Simulation summary

According to r²SCAN, interstitial hydrogen near the interface of amorphous SiO₂ on (2̄01) β-Ga₂O₃ (5.2 Å into the β-Ga2O3 from interface 1, bonded to 1 O at charge +1, bonded to 1 Ga at charge -1, Fermi level at the VBM of β-Ga2O3, against H2 molecules) (remark: one site in one model; the H stays a proton, with its electrons on the stack's own atoms; not checked against measurements) has a defect formation energy E_f for q = 0 of 1.68 eV.
According to HSE06 (relaxed in HSE06), interstitial Cl in non-crystalline In-Ga oxide of metal ratio In:Ga = 3:1 (at a site where it rests at charge -1 as a chloride ion, with Cl bonded to In at 2.63 Å, In at 2.63 Å, In at 2.75 Å, In at 2.85 Å, Fermi level at the conduction band minimum, against ½Cl2) (remark: a learned potential made the glass; not checked against measurements; one site in one model; includes a lasting rearrangement of the glass) has an E^f (q = -1) of 0.04 eV.
According to r²SCAN, interstitial O near the SiO₂/GaN interfaces on both polar faces (5.1 Å into the GaN from interface 2, the N face, (000-1), of GaN against SiO2, bonded to 4 Ga at charge +2, bonded to 3 Ga at charge -2, Fermi level at the VBM of GaN, against O2 molecules) (remark: one site in one model; not checked against measurements) has a defect formation energy E_f for q = 0 of 1.58 eV, a defect formation energy E_f for q = -1 of 4.28 eV and a defect formation energy E_f for q = -2 of 5.95 eV.
At the rev-vdW-DF2 level, atomic Rh adsorbed on Al/Rh-terminated RhAl(110) precovered with 3.0 Cl per nm² (1.01 nm² surface supercell) (remark: this method missed its lab check on clean surfaces) shows an E_f vs. bulk Rh of 1.10 eV and a change in adsorption energy relative to the clean surface (positive = weaker binding) of 0.07 eV.
At the RPBE//rev-vdW-DF2 level, OH adsorbed on Si-terminated Mo3Si(110) precovered with 14.8 Si per nm² (1.35 nm² cell) (remark: the same calculation in rev-vdW-DF2 missed its lab check on clean surfaces; the layer has a lower arrangement that the search missed) shows a formation energy (reference species: H₂O(g), H₂(g)) of -0.79 eV and a change in adsorption energy relative to the clean surface (positive = weaker binding) of -0.26 eV.
According to optB88-vdW//rev-vdW-DF2, the CHCCH/Rh(100) adsorption system (remark: the same calculation in rev-vdW-DF2 missed its lab check) has a formation energy (reference species: CH₄(g), H₂(g)) of 2.92 eV.
At the r2SCAN+rVV10 level, an O vacancy near the interface of amorphous HfO2 on monolayer MoS2 (3.0 Å into the amorphous HfO2 from interface 2, at a site bonded to 4 Hf, Fermi level at the VBM of monolayer MoS2, against O2 molecules) (remark: one site in one model; not checked against measurements) shows a defect formation energy E_f for q = +1 of 4.25 eV.
According to HISS, extra H atom at an interstitial site near the amorphous HfO₂/amorphous InGaZn₄O₇ interface (site in a-HfO₂ at 5.8 Å from interface no. 2, bound to 1 O in the +1 state and to 2 Hf in the -1 state, Fermi energy at the a-InGaZn₄O₇ valence band edge, vs. H₂ molecules) (remark: one site in one model; its depth differs with its charge; not checked against measurements) has a defect formation energy E_f for q = -1 of 5.14 eV.